Computed values

Calculations on orthorhombic HfBiZn (#59) (2 + 2 superlattice) with PET-OMat-S (machine-learned potential) yield an energy of formation of 0.02 eV per atom. Calculations on trigonal K2Cd2PSb (#156) with DFT (PBE) yield an energy of formation of -0.29 eV per atom.